First-principles data

Within rev-vdW-DF2, the reaction cyclo[C(CH2CH3)(SiCl3)CHCHCHCH]* → cyclo[C(CH2CH3)(SiCl2)CHCHCHCH]* + Cl* on Ni-terminated δ-Ni2Si(100) (axes b < a < c) is found to have a Si-Cl distance in the transition state (breaking bond) of 2.12 Å, a magnitude of the transition state's imaginary frequency (rigid slab) of 86 cm-1, a net Bader charge on the adsorbate in the transition state of -0.30 e and a zero-point correction to the forward barrier of 0.00 eV.
the aqueous cleavage of the Si-F bond of Si(OSiH3)(OH)2-F (a cluster model of fluorinated SiO2) by acid hydrolysis with H3O⁺ (3 further explicit waters, etchant at 1 mol/L, an alternative to the lowest path found, associative path) was studied in ωB97M-V/C-PCM//B3LYP-D4 (remark: this method missed its lab check; probably too high, as the hydronium must stay beside the bond), where its Gibbs energy barrier at 25 °C (largest rise from the reactants or any minimum reached first) equals 113.7 kJ/mol.
Within r2SCAN-D4//ωB97X-D3(BJ), the gas-phase ion-pair formation e⁻ + HfCp2Br → HfCpBr⁺ + Cp⁻ + e⁻ (remark: not checked against measurements) is found to have a thermochemical threshold energy at 0 K of 9.22 eV.
Within CCSD(T)//ωB97X-D3(BJ), gas-phase negative ion formation via e⁻ + TaFCl3 → TaCl3⁻ + F (remark: not checked against measurements; a ground state's spin is unsure) is found to have a thermochemical threshold energy at 0 K of 4.50 eV.